Simulation summary

We ran r2SCAN meta-GGA on the Ti2Co3Si (10-10) surface (P6_3/mmc) (4.1 Å thick film) and found that its D(E) averaged from about 0.2 eV below to about 0.2 eV above EF is 0.970 states/eV per atom.
We ran r2SCAN meta-GGA on Y4TeSSe4 (Cm) and found that its formation enthalpy is -2.16 eV atom⁻¹.
When W2Mo2SeTe7 (Cm) is calculated with HSE06 hybrid DFT, the calculated VBM–CBM gap is 1.15 eV.
We ran GGA-PBEsol on a Sn dopant on a Si site in CdSiPAs (I2_12_12_1) (on 1 of 10 sublattice sites) and found that its calculated maximum gap around the Fermi energy is 1.056 eV and its calculated energy of the lowest unoccupied state relative to the highest occupied state is 1.056 eV.
When the WPd4 (001) surface (I4/m) (9.6 Å thick film) is calculated with r2SCAN+SOC, the calculated VBM–CBM gap is 0.00 eV.
We ran r2SCAN meta-GGA on AuCu7Sn8 (P-3m1) and found that its unit-cell parameter a is 4.169 Å and its cell parameter along the c axis is 20.30 Å.
When the Ga3P2As (100) surface (C2/m) (11.8 Å thick film) is calculated with OFR2, the conduction band minimum below the vacuum level is 3.89 eV.
When AcCuTeO6 (P312) is calculated with GGA-PBEsol, the mean atomic volume is 13.8 A^3/atom.
We ran r2SCAN meta-GGA on the Ca2RuGa3 (10-10) surface (P6_3/mmc) (4.7 Å thick film) and found that its D(E) averaged from about 0.2 eV below to about 0.2 eV above EF is 0.669 states/eV per atom.
When a neutral Te antisite on the Hg site in CsRbHgTe (F-43m) (32-atom simulation cell) is calculated with TM (remark: doubtful: the moment doesn't fit the electron count, so bands are partly filled on this k-mesh), the total spin magnetic moment of the cell is 0.993 μ_B and the highest spin magnetic moment among all atomic sites is 0.264 μ_B.
When the CoNi2InSb (11-20) surface (P-6m2) (4.1 Å thick film) is calculated with GGA-PBEsol, the electron work function is 4.44 eV.
We ran GGA-PBEsol on a Br dopant on a S site (site 2 of 3) in MgCu2SiS4 (Pmn2_1) (on 1 of 16 sublattice sites) and found that its calculated energy of the lowest unoccupied state relative to the highest occupied state is 0.309 eV.
When a (10-11) thin film of CoNi2Al2 (thickness ≈ 9 Å, indices referred to the ordered cell, Si substituted for the outermost Al) is calculated with HSE12s, the calculated VBM–CBM gap is 0.00 eV.
When germanium carbide (GeC) (P4_2/mnm) is calculated with GGA-PBEsol, the B0 is 172 GPa.
We ran PET-MAD-S 1.6 (machine-learned potential) on Fr2NaLiTe2 (P-4m2) and found that its mixing energy relative to FrNaTe and FrLiTe in the P4/nmm structure is 16.59 meV/atom.
When a neutral As antisite on the Ir site (site 1 of 3) in La2Ir4CoAs3 (P-4m2) (30-atom simulation cell) is calculated with GGA-PBEsol, the mean outward relaxation of the nearest neighbours around the defect is 0.164 Å and the largest atomic shift in the host crystal is 0.175 Å.
We ran HSE06 hybrid DFT on the neutral Te vacancy (site 1 of 2) in Zn4SeTe3 (Pmm2) (32-atom simulation cell) and found that its calculated maximum gap around the Fermi energy is 2.123 eV and its calculated energy of the lowest unoccupied state relative to the highest occupied state is 2.123 eV.
We ran PET-OMat-S (machine-learned potential) on a Mn dopant on a Co site (site 1 of 3) in Co5Ni3 (Cmmm) (on 1 of 20 sublattice sites) and found that its ΔE_sub is 0.11 eV.
We ran DFT-LDA on O substituting for F in LiF (I4/mmm) (under -1.6% of biaxial strain in the (001) plane, 6.25% O) and found that its total spin magnetic moment of the cell is 1 μ_B and its highest spin magnetic moment among all atomic sites is 0.480 μ_B.
When NbNi3 (Fmmm) is calculated with GGA-PBEsol, the calculated VBM–CBM gap is 0.00 eV.
We ran HSE06 hybrid DFT on the Hf2TiN (010) surface (Immm) (10.2 Å thick film) (remark: doubtful: it includes the strain energy of another functional's geometry) and found that its E_surf is 2.02 J m-2.
We ran r2SCAN meta-GGA on Rb2ZrBr6 (I4/m) and found that its unit-cell parameter a is 7.567 Å and its cell parameter along the c axis is 10.95 Å.
We ran GGA-PBEsol on Ti5Ru6Sb (Immm) and found that its calculated VBM–CBM gap is 0.00 eV.
When a two-dimensional crystal of Ge2PtSe2Te2 (C2/m) (3 layers thick) is calculated with r2SCAN+D3(BJ), the conduction band minimum below the vacuum level is 4.97 eV.